rhombohedral Ba3CaNi (R-3m, No. 166), Zn_Ni, 1 of 7 replaced; PBEsol; lattice constant a: 8.617 Å; lattice constant c: 10.55 Å; mean distance from the doped site to its 6 nearest neighbours: 3.218 Å; change in volume per atom: 2.433 %
CaH2O2 (P21/c), neutral H vacancy (site 2 of 2), 40-atom cell, from the pure elements; SevenNet-l3i5 (machine-learned potential); formation energy: 2.65 eV
tetragonal BaAu2O2 (I4_1/amd, No. 141), V_Ba^{×}, 30 atoms per supercell; r2SCAN; largest shift of a host atom: 0.449 Å
orthorhombic NaBa2Sr2Ta3O12 (Fmmm, No. 69); r2SCAN+rVV10 (remark: doubtful); hole mass (harmonic mean over directions): 1.109 m_e
orthorhombic ruthenium diboride; r2SCAN; density of states within about 0.4 eV of the Fermi level: 0.227 states/eV per atom
Pd2Al (Pnma), Au substituting for Pd (site 2 of 2), 1 in 16; r2SCAN; substitution energy: 0.56 eV
orthorhombic TaPd2 (Immm, No. 71), vanadium substitutional on Pd, 1 of 18 replaced; r2SCAN+D3(BJ)-ATM; density of states within about 0.4 eV of the Fermi level: 0.600 states/eV per atom; spin polarisation near the Fermi level: 1.80 %; net spin moment of the cell: 3.385 μB; largest spin moment on one atom: 2.355 μB
tetragonal MgY2Ag (P4/mmm, No. 123); PBEsol; density of states within about 0.2 eV of the Fermi level: 1.000 states/eV per atom; mean Fermi velocity: 2.630 10⁵ m/s; shear modulus (Hill average): 28.17 GPa; Young's modulus (Hill average): 72.13 GPa; elastic constant C11: 84.41 GPa; elastic constant C12: 48.70 GPa
(0001)-oriented hexagonal C40 titanium disilicide surface, slab thickness = 8.7 Å; r2SCAN; calculated band gap: 0.00 eV [measured: bulk TiSi2 (face-centred orthorhombic, Fddd): band gap 0 eV (a metal, no gap)]
Rb2PdO2 (Immm); r2SCAN; volume: 17.9 Å³/atom
monoclinic TaWMo2N4 (C2, No. 5), V_N^{×} (next to 3 Mo, 1 Ta and 2 W), 24 atoms per supercell; HSE06; density of states within about 0.4 eV of the Fermi level: 0.301 states/eV per atom
tetragonal Be2SiCN4 (I-4, No. 82); PBEsol; hole mass (harmonic mean over directions): 0.665 m_e; energy of mixing from BeCN2 and BeSiN2 in the I-42d structure: 71.78 meV/atom
WCo4Al (P-3m1), (10-10) surface, 12.0 Å film; PBEsol; magnetic moment: 0.45 μB/atom
cubic Pa3P4 (I-43d, No. 220), Se_P, 1 of 16 replaced; HSE06; density of states within about 0.4 eV of the Fermi level: 0.788 states/eV per atom
(010)-oriented orthorhombic AgIn2SbTe2 surface (Cmc2_1, No. 36), slab thickness = 11.8 Å; HSE06; calculated band gap: 1.27 eV
(10-10)-oriented hexagonal ScPd2Ga surface (P6_3/mmc, No. 194), slab thickness = 11.1 Å; HSE12s; calculated band gap: 0.00 eV